DFT results

r2SCAN+SOC gives V₂MoFe (Fm3̄m) (constrained to the V₂CrFe lattice) a total magnetic moment per atom of 0.0 Bohr magnetons per atom. DFT (r2SCAN) predicts that MgC2 (P42/mnm) (+0.8% biaxial strain in the (110) plane) has a computed bandgap of 3.0 eV. DFT (r2SCAN) predicts that rocksalt zirconium(III) nitride (Fm3̄m) (-3% isotropic strain within the (111) plane) has a basal-plane ρλ of 6.990 10⁻¹⁶ Ω m², a ρλ figure of merit for c-axis transport of 6.926 10⁻¹⁶ Ω m², a ΔE vs. the undeformed cell of 31.29 meV per atom and a mean in-plane normal stress in the tension-positive convention of -14.77 GPa. hybrid DFT (HSE06) gives chalcopyrite beryllium silicon nitride (I4̄2d) (+1% isotropic strain within the (110) plane) a computed smallest valence-to-conduction band gap at the same k-point of 4.893 eV. DFT (PBEsol) gives GeSi₇C₂ (R3m) (-1% isotropic strain within the (0001) plane) an atomic volume of 16 Å³ per atom. r2SCAN+SOC gives Zr₄PdPt (P4/mmm) an atomic volume of 20 Å³ per atom. optB88-vdW predicts that Nb₂S (P4/nmm) has an atomic volume of 18 Å³ per atom. HSE12s gives BaPdZn₂Ga (Imm2) (2 GPa) a near-Fermi-level density of states (DOS, window half-width ≈ 0.2 eV) of 0.460 states/eV per atom. AM05 gives Ti4Mo3Ir (Pmmm) a near-Fermi-level density of states (DOS, window half-width ≈ 0.2 eV) of 1.095 states/eV per atom. DFT (r2SCAN) predicts that Mg₂AlGaAs₂O₂ (Pc) has a CBM effective mass of 0.22 m_0. DFT (r2SCAN) predicts that BaAsBS₄ (C2/m) has a CBM effective mass of 0.70 m_0. DFT (PBEsol) predicts that MgCdSeTe (I2₁2₁2₁) has an atomic volume of 30 Å³ per atom.